formula	space group	system	functional	remark	result
gas-phase ion-pair formation e⁻ + SiH(NHtBu)2 → SiH(NHtBu)⁻ + NHtBu⁺ (rearranged) + e⁻	-	-	B2GP-PLYP-D3(BJ)//ωB97X-D3(BJ)	not checked against measurements	minimum energy thermochemically required for the reaction at 0 K 7.49 eV
one Pd atom on free-standing single-layer trigonal-prismatic (1H) MoS2 with one top-face S vacancy, at 4% biaxial tensile strain	-	-	r2SCAN+rVV10	not checked against measurements; from below, a trap on the path costs more to leave	ΔE‡ for downward passage through the sheet, relative to the landing site on the upper face 3.70 eV; penetration barrier from below, relative to the landing site 1.72 eV
CuAu-ordered GaAlAs2	P-4m2	Hf on Ga's site, an ordered alloy, with the pure elements as reservoirs	rev-vdW-DF2 with HSE06 band edges	not checked against measurements	formation energy (E_F = E_g/2) 0.79 eV; equilibrium charge state for a mid-gap Fermi level 1 e
amorphous In-Zn oxide (In:Zn = 1:2)	-	O atom (bonded to 3 Zn; to 1 In and 3 Zn without the defect; 3.00 Å from the defect) at an O vacancy holding one H (charge -1; as H on metal; the missing O was bonded to 1 In and 2 Zn; nearest metals Zn at 1.8 Å, Zn at 2.0 Å, In at 2.2 Å, In at 3.2 Å and Zn at 3.3 Å)	LAK on r2SCAN geometries	such values missed their lab check; a learned potential made the glass; it may ionize in a larger cell; metals trap two of the electrons, and in HSE06 such forms are almost never as stable as charge +1	¹⁷O quadrupole coupling constant (C_Q) 3.74 MHz
an isolated pair of neutral Mg and Re atoms	-	lowest electronic state found, relative to the separate atoms	scalar-relativistic r2SCAN	not checked against measurements; lacks spin-orbit coupling, which matters here	pair potential V(r) at r = 1.5 Å 14.29 eV; pair potential V(r) at r = 1.6 Å 9.692 eV; pair potential V(r) at r = 1.8 Å 4.447 eV; pair potential V(r) at r = 2 Å 2.016 eV; pair potential V(r) at r = 2.2 Å 0.567 eV; pair potential V(r) at r = 2.4 Å -0.098 eV
surface-bound SiI3 on silicon-terminated NiSi2(111)	-	-	rev-vdW-DF2	some starts fell apart, so it may be short-lived	net Bader charge of the adsorbate -0.20 e; work-function difference between the surface with and without the adsorbate, one adsorbate per 1.15 nm² 0.08 eV; highest unscaled harmonic adsorbate frequency ω_max 355 cm⁻¹
phosphosilicate glass (PSG) with P:Si = 1:8 (Si32P4O74 model)	-	reaction P-O + H2O → P-OH + H-O of one molecule with one P-O bond, at one 1.58 Å bond picked for a low transition state and for a low product, with the attacked P bonded to 4 O, and the leaving O to 1 P and 1 Si at an angle of 147° to the bond, in the product	r2SCAN+rVV10	the glass is a bond-switching model; other bonds change too	P–O distance (attacked atom to leaving atom) 3.36 Å; separation between the P under attack and the incoming molecule's O 1.57 Å; distance between the attacking molecule's oxygen and the transferring hydrogen 2.51 Å; interatomic distance between the departing O and the migrating H 0.98 Å
hcp Re (11-24)[1-100] symmetric tilt grain boundary	-	-	GGA-PBEsol	the same calculation in r2SCAN missed its lab check	grain boundary energy 1.820 J/m2
gaseous AsOI2	-	name: diiodooxoarsenic	ωB97M-V//ωB97X-D3(BJ)	not checked against measurements	vertical ionization potential 9.31 eV; adiabatic ionization energy (AIE) including structural rearrangement of the cation 8.17 eV; adiabatic EA 4.13 eV
LaMg3	Fm-3m, cubic	r2SCAN lattice parameters and atomic positions	r²SCAN	-	Sharvin conductance per unit area through the (001) plane 0.416 ×10¹⁵ S/m²; Sharvin conductance per unit area through the (110) plane 0.433 ×10¹⁵ S/m²; Sharvin conductance per unit area through the (111) plane 0.439 ×10¹⁵ S/m²
a-InGaZnO (In:Ga:Zn = 10:1:1)	-	O atom (bonded to 4 In at 2.12 to 2.40 Å), defect-free quenched configuration #4	LAK on r2SCAN geometries	such values missed their lab check; a learned potential made the glass	¹⁷O quadrupole coupling constant (C_Q) 2.25 MHz
amorphous InGaZnO4 (cooled at 270 K/ps)	-	Zn atom (bonded to 4 O; 3.88 Å from the defect) at an O vacancy holding one H (charge -1; as H on metal; the missing O was bonded to 1 In, 1 Ga and 1 Zn; nearest metals Zn at 1.6 Å, In at 2.0 Å, Ga at 2.5 Å, Zn at 3.1 Å and Zn at 3.5 Å)	r²SCAN	such values missed their lab check; a learned potential made the glass; it may ionize in a larger cell; metals trap two of the electrons, and in HSE06 such forms are almost never as stable as charge +1; includes a lasting rearrangement of the glass; the sign means little, as η is near 1	⁶⁷Zn C_Q 29.5 MHz; electric field gradient asymmetry parameter 0.94
Ir(111) slab with a p(2×2) array of O adatoms in threefold fcc positions (¼ monolayer)	-	C atom (in C14H17Ru; bonded to 3 H and C) of the adsorbed product of the step Ru(EtCp)2 → C14H17Ru* + H* (Ru(EtCp)2 dissociates at a C-H bond of an ethyl's CH3), adsorption density 0.98 nm⁻²	r2SCAN on r2SCAN+rVV10 geometries	the product may have lower forms	ground-state QTAIM charge of C -0.04 e; Bader charge on core-ionised C, counting the hole's positive charge -1.10 e; Bader electrons gained by the adsorbate upon core-hole creation (overestimates the charge transfer) 0.35
isolated neutral H–Ag atom pair	-	lowest state identified, spin-unrestricted SCF	scalar-relativistic r2SCAN	-	number of excess majority-spin electrons at a distance of 0.05 Å 0.00; number of excess majority-spin electrons at a distance of 0.07 Å 0.00; number of excess majority-spin electrons at a distance of 0.1 Å 0.00; number of excess majority-spin electrons at a distance of 0.125 Å 0.00; number of excess majority-spin electrons at a distance of 0.15 Å 0.00; number of excess majority-spin electrons at a distance of 0.2 Å 0.00
slab model of the orthorhombic Pca21 HfO2 (011) surface (free-standing, 8 cation layers)	-	polar axis ∥ c, double-sided H2O adsorption at 2 per 37 Å² per face	r2SCAN on r2SCAN+rVV10 geometries	not checked against measurements; includes the effect of the field from its faces' net charge	slab energy in excess of the bulk crystal and free H2O at 0 K, divided by the total area of both surfaces 0.406 J/m2; formation energy relative to monoclinic P21/c bulk and gas-phase H2O at 0 K 179.3 meV per cation
the aqueous conversion of [Sn(C6H5N3)(H2O)3]²⁺ (distorted seesaw, singlet, ligand bound by 1 ring N, protonated at ring N) to [Sn(C6H5N3)(H2O)2]²⁺ (trigonal pyramidal, singlet, ligand bound by 1 ring N, protonated at ring N)	-	balanced by liquid water; ligand, in any protonation state: benzotriazole	LC-ωPBE-D3(BJ)/SMD//B3LYP-D4 with no outer waters	not checked against measurements	ΔG°(25 °C) 9.6 kJ/mol